Computed values

1. InRhRuSc [Pmmm, #47]: r2SCAN interband ε2 at 0.5 eV 42, interband ε2 at 0.75 eV 26, interband ε2 at 1 eV 17, interband ε2 at 1.25 eV 16, interband ε2 at 1.5 eV 15, interband ε2 at 2 eV 19
2. FeMnNbTa [F-43m, #216]: r2SCAN interband ε2 at 3 eV 23, interband ε2 at 5 eV 17
3. AsSb2Sn3 [I4/mmm, #139]: r2SCAN+rVV10 interband ε2 at 0.5 eV 93, interband ε2 at 0.75 eV 28, interband ε2 at 1 eV 41, interband ε2 at 1.25 eV 70, interband ε2 at 1.5 eV 54, interband ε2 at 2 eV 28
4. ZrRhCu [Imm2]: r2SCAN interband ε2 at 0.5 eV 22, interband ε2 at 0.75 eV 45, interband ε2 at 1 eV 24, interband ε2 at 1.25 eV 13, interband ε2 at 1.5 eV 12, interband ε2 at 2 eV 15
5. BaGe2Pt2 [C2/m, #12]: r2SCAN interband ε2 at 0.5 eV 12, interband ε2 at 0.75 eV 12, interband ε2 at 1 eV 14, interband ε2 at 1.25 eV 15, interband ε2 at 1.5 eV 17, interband ε2 at 2 eV 18
6. Al5Mg [P1, #1]: r2SCAN interband ε2 at 0.5 eV 195, interband ε2 at 0.75 eV 139, interband ε2 at 1 eV 85, interband ε2 at 1.25 eV 55, interband ε2 at 1.5 eV 35, interband ε2 at 2 eV 15
7. Al3Nb2Pt [P6_3/mmc, #194]: r2SCAN interband ε2 at 3 eV 15, interband ε2 at 5 eV 8.7
8. AuGePd6 [P4/mmm, #123]: r2SCAN interband ε2 at 3 eV 12, interband ε2 at 5 eV 6.2
9. Ag4GaIn [C2/m, #12]: r2SCAN interband ε2 at 0.5 eV 49, interband ε2 at 0.75 eV 40, interband ε2 at 1 eV 37, interband ε2 at 1.25 eV 18, interband ε2 at 1.5 eV 13, interband ε2 at 2 eV 13
10. NiRhV2 [I4/mmm, #139]: r2SCAN interband ε2 at 0.5 eV 40, interband ε2 at 0.75 eV 36, interband ε2 at 1 eV 40, interband ε2 at 1.25 eV 45, interband ε2 at 1.5 eV 51, interband ε2 at 2 eV 39
11. Mg2Pt3Zn [P-3m1]: r2SCAN interband ε2 at 3 eV 9.4, interband ε2 at 5 eV 5.5
12. SrPdPtSn2 [P4/nmm]: r2SCAN interband ε2 at 3 eV 4.5, interband ε2 at 5 eV 6.7